Simulation summary

Al–N(CH3)2 bond cleavage in Al(N(CH3)2)* to give Al* + N(CH3)2* on the Al-terminated (10-11) surface of Ni2Al3 by harmonic transition-state theory on RPBE//rev-vdW-DF2 → log10 of the forward rate constant in s⁻¹ (200 °C) 6.5, log10 of the forward rate constant in s⁻¹ (300 °C) 7.7, log10 of the forward rate constant in s⁻¹ (400 °C) 8.6, log10 of the backward rate constant in s⁻¹ (300 °C, per site at unit coverages) 2.0
the reaction CHCHC* → CHC* + CH* on Ir(100) by harmonic transition-state theory on RPBE//rev-vdW-DF2 → log10 of the forward rate constant in s⁻¹ (200 °C) 2.6, log10 of the forward rate constant in s⁻¹ (300 °C) 4.5, log10 of the forward rate constant in s⁻¹ (400 °C) 5.8, log10 of the backward rate constant in s⁻¹ (300 °C, per site at unit coverages) -3.3
elementary step SiH2Cl2* → SiHCl2* + H* on the Si termination of NbSi2(10-12) at 16.3 nm⁻² F precoverage, lateral cell area: 1.53 nm² by harmonic transition-state theory on rev-vdW-DF2 (remark: this method missed its lab check on clean surfaces' barriers; the surface itself rearranges; the layer rearranges into a lower form than its reference; it may split as it lands; the layer has a lower arrangement that the search missed; counts from the reactant's rearranged layer; may include a further rebuilding of the surface; no saddle, and the path may rise further) → log10 of the forward rate constant in s⁻¹ (200 °C) -1.2, log10 of the forward rate constant in s⁻¹ (300 °C) 1.3, log10 of the forward rate constant in s⁻¹ (400 °C) 3.1
decomposition of surface-bound MoO2Cl2 to surface-bound MoO2Cl and Cl on Mo(321) with 16.2 coadsorbed B atoms per nm², lateral cell area: 1.11 nm² by harmonic transition-state theory on RPBE//rev-vdW-DF2 (remark: it may split as it lands; the barrier may be far too high, as the path may not begin at the reactant's lowest pose; the search may have missed a lower arrangement of the layer; may be too fast, as any rise to the separated fragments isn't counted) → log10 of the forward rate constant in s⁻¹ (200 °C) 5.2, log10 of the forward rate constant in s⁻¹ (300 °C) 6.5, log10 of the forward rate constant in s⁻¹ (400 °C) 7.5
the reaction NH* → H* + N* on Al/Co-terminated CoAl(110) precovered with 14.3 Al per nm², 0.91 nm² cell by harmonic transition-state theory on r2SCAN+rVV10//rev-vdW-DF2 (remark: the same calculation in rev-vdW-DF2 missed its lab check on clean surfaces' barriers; the slab's lower magnetic state isn't used) → log10 of the forward rate constant in s⁻¹ (200 °C) -4.1, log10 of the forward rate constant in s⁻¹ (300 °C) -1.0, log10 of the forward rate constant in s⁻¹ (400 °C) 1.1
surface reaction SiH2I2_ad → SiHI2_ad + H_ad on Si-precovered, Si-terminated C54-TiSi2(111) (8.8 Si_ad nm⁻²), lateral cell area: 1.36 nm² by harmonic transition-state theory on r2SCAN+rVV10//rev-vdW-DF2 (remark: the same calculation in rev-vdW-DF2 missed its lab check on clean surfaces' barriers) → log10 of the forward rate constant in s⁻¹ (200 °C) 4.2, log10 of the forward rate constant in s⁻¹ (300 °C) 5.7, log10 of the forward rate constant in s⁻¹ (400 °C) 6.8, log10 of the backward rate constant in s⁻¹ (300 °C, per site at unit coverages) -1.0, log10 of the reaction probability per collision from the gas (300 °C) -6.8
WO2Cl2* → WOCl2* + O* step on Si-terminated t-WSi2(112) at a N(CH3)2 precoverage of 4.0 nm⁻², lateral cell area: 1.24 nm² by harmonic transition-state theory on optB88-vdW//rev-vdW-DF2 (remark: the same calculation in rev-vdW-DF2 missed its lab check on clean surfaces' barriers; the surface itself rearranges; the layer rearranges into a higher form than its reference, and a lower one may exist; may be too fast, as any rise to the separated fragments isn't counted) → log10 of the forward rate constant in s⁻¹ (200 °C) 3.8, log10 of the forward rate constant in s⁻¹ (300 °C) 5.4, log10 of the forward rate constant in s⁻¹ (400 °C) 6.5
the reaction HfCp2Cl2* → HfCpCl2* + (Cp)* on Hf/N-terminated HfN(100) by harmonic transition-state theory on r2SCAN+rVV10//rev-vdW-DF2 (remark: the same calculation in rev-vdW-DF2 missed its lab check on barriers; DFT didn't follow the whole path) → log10 of the forward rate constant in s⁻¹ (200 °C) 11.7, log10 of the forward rate constant in s⁻¹ (300 °C) 11.7, log10 of the forward rate constant in s⁻¹ (400 °C) 11.8, log10 of the backward rate constant in s⁻¹ (300 °C, per site at unit coverages) -3.6, log10 of the reaction probability per collision from the gas (300 °C) 0.0
the reaction Cu(P(CH3)3)(Cp)* → Cu(cyclo[CCHCHCHCH])(P(CH3)3)* + H* on Al-terminated θ-CuAl2(001) precovered with 6.0 C2H5 per nm², 1.83 nm² cell by harmonic transition-state theory on rev-vdW-DF2 (remark: this method missed its lab check on clean surfaces' barriers; the surface itself rearranges; it may split as it lands; the barrier may be too high, as the path starts above the reactants' lowest state; the layer rearranges into a higher form than its reference, and a lower one may exist; the search may have missed a lower arrangement of the layer; may be too fast, as any rise to the separated fragments isn't counted) → log10 of the forward rate constant in s⁻¹ (200 °C) -18.2, log10 of the forward rate constant in s⁻¹ (300 °C) -12.9, log10 of the forward rate constant in s⁻¹ (400 °C) -9.2
CH3CH(CH3)OH* decomposition to CH3C(CH3)OH* and H* on the (0001) face of ruthenium carrying 2.5 acetylacetonate groups per square nanometer, 1.59 nm² cell, acac: acetylacetonate by harmonic transition-state theory on optB88-vdW//rev-vdW-DF2 (remark: the same calculation in rev-vdW-DF2 missed its lab check on clean surfaces' barriers; the barrier may be too high, as the path starts above the reactants' lowest state; may be too fast, as any rise to the separated fragments isn't counted) → log10 of the forward rate constant in s⁻¹ (200 °C) -0.8, log10 of the forward rate constant in s⁻¹ (300 °C) 1.6, log10 of the forward rate constant in s⁻¹ (400 °C) 3.3, log10 of the reaction probability per collision from the gas (300 °C, if the layer doesn't block it) -6.8
elementary step Si2H6* → SiH3SiH2* + H* on the Si termination of TaSi2(10-12) at 7.9 nm⁻² Br precoverage, lateral cell area: 1.53 nm² by harmonic transition-state theory on RPBE//rev-vdW-DF2 (remark: the surface itself rearranges; it may split as it lands; the layer has a lower arrangement that the search missed; the saddle has no imaginary mode on a rigid slab; the layer rearranges into a higher form than its reference, and a lower one may exist; may include a further rebuilding of the surface; DFT didn't follow the whole path; the reactant is unbound in this method, so this means little) → log10 of the forward rate constant in s⁻¹ (200 °C) -10.4, log10 of the forward rate constant in s⁻¹ (300 °C) -6.8, log10 of the forward rate constant in s⁻¹ (400 °C) -4.3
the reaction SiH3N(CH3)2* → SiH2N(CH3)2* + H* on Ni/Si-terminated NiSi(111) precovered with 7.8 Ni per nm², 1.16 nm² cell by harmonic transition-state theory on r2SCAN+rVV10//rev-vdW-DF2 (remark: the same calculation in rev-vdW-DF2 missed its lab check on clean surfaces' barriers; an adsorbed state may be short-lived; it may split as it lands; may be too fast, as any rise to the separated fragments isn't counted) → log10 of the forward rate constant in s⁻¹ (200 °C) 13.0, log10 of the forward rate constant in s⁻¹ (300 °C) 13.1, log10 of the forward rate constant in s⁻¹ (400 °C) 13.1